{"formula": "Cu4Cd2SnSiS2Se6", "sg": "No. 8", "xc": "DFT-PBEsol", "mixing energy relative to Cu2CdSnSSe3 and Cu2CdSiSSe3 in the Cm structure [meV atom⁻¹]": 8.753}